DFT results

Crystal	Space group	Case	Theory	Result
Sr₄IrPt₃P₄	#146	-	r²SCAN	E_form -1.2 eV/atom
langasite-type barium niobium gallium silicate	-	-	an independent-particle absorption spectrum (r2SCAN, shifted to HSE06's gap)	birefringence (λ = 589 nm) 0.042; real refractive index (589 nm) 1.83; theoretical optical absorption edge minus bandgap 0.10 eV
barium fluorotitanate	#166	-	HSE	theoretical band gap 6.7 eV
Cs₂SCl₆	#225	-	r2SCAN+rVV10	theoretical density 3.27 g cm⁻³; E_compound − E_competing phases -81 meV per atom; E_coh 2.70 eV/atom
CaAgCl₃	#161	-	r2SCAN+rVV10	volume 25 Å3/atom
AcHS	#129	-	r²SCAN	E_form -1.8 eV/atom
Sr₂GeP₄	#122	-	r2SCAN, averaged at 300 K	average hole effective mass 1.622 m_e
NbPtSi	#62	-	r²SCAN	theoretical density 11.52 g cm⁻³; E_compound − E_competing phases -109 meV per atom; E_coh 6.44 eV/atom; density of states at the Fermi level 0.49 per eV per atom
delafossite CuInO2	R-3m	-	optB86b-vdW	theoretical density 6.29 g cm⁻³; E_compound − E_competing phases 9 meV per atom
bismuth(I) bromide	#12	-	r2SCAN+rVV10	largest principal effective mass of holes 1.01 m_e; splitting between the top two valence bands at the VBM 0.25 eV; closest approach in energy of the next band to the lowest conduction band in the vicinity of the CBM 0.24 eV; smallest energy separation to the next band among states near the valence band maximum 0.16 eV; mean effective mass m* of the heavier charge carrier 0.59 m_e
BaRhSi	#62	-	r2SCAN, from the optical spectrum	ω_p,intra 2.43 eV
TiIrP	#216	-	r2SCAN, of the electrons alone, at long wavelengths	linear birefringence 0.000; refractive index 3.966
NaCl-type rhodium monohydride	-	-	r²SCAN	maximum local magnetic moment 0.63 μ_B; magnetization 0.52 T; absolute DOS spin polarization at E_F 43 %; energy gain of the FM state over the most stable alternative spin configuration 35 meV per magnetic atom
Ba2GaSbO6	Fm-3m	element: Sb	r2SCAN, harmonic	lowest optical phonon frequency ω_opt(Γ) in r2SCAN (< 0 if imaginary) 135 cm^-1; highest q = 0 phonon frequency from the analytic part of the r2SCAN dynamical matrix 720 cm^-1; lowest phonon frequency at cell-doubling wave vectors from r2SCAN (negative values denote imaginary modes) 95 cm^-1; r2SCAN most negative phonon frequency (0 if no imaginary modes) 0 cm^-1; maximum phonon frequency (r2SCAN) 720 cm^-1; ⟨ω_ph⟩ (r2SCAN) 301 cm^-1
MgCdIn₄Se₈	#216	-	HSE	theoretical band gap 1.4 eV
ZnSiSbAs	Cc	-	r2SCAN+rVV10	magnetic moment 0.0 Bohr magnetons per atom
dolomite-type SrSn(BO₃)₂	-	-	r²SCAN	high-frequency dielectric constant ε_∞ (r2SCAN) 3.02
Mg3Sn	P63/mmc	-	GGA-PBEsol	ratio of the largest to the smallest principal resistivity 1.32; ρ_el-ph (T = 300 K, lowest-resistivity direction) 13.19 uOhm cm; line resistivity at 8 nm linewidth and 300 K (square cross-section) 22.4 uOhm cm; weight resistivity due to phonon scattering (T = 300 K) 56.4 μΩ cm g/cm³
InTaO₃	#148	-	HSE	theoretical smallest direct band-gap energy E_g,dir 3.03 eV; theoretical density 6.07 g cm⁻³
LiRhCuGe	#62	-	r²SCAN	E_form -0.4 eV/atom
BiAuO2	R-3m	-	at 0 K, the Pockels tensor	maximum r_ij^S 0.00 pm/V; clamped (n³r/ε)_max with ε along the field 0.00 pm/V; maximum n³r (clamped) 0.00 pm/V
Ba₂PbB₆O₁₂	#167	-	r²SCAN	E_form -2.7 eV/atom
BaZrTe₃	#62	-	r²SCAN	E_form -1.4 eV/atom
lead bromoiodide	#31	-	rev-vdW-DF2	E_form -0.7 eV/atom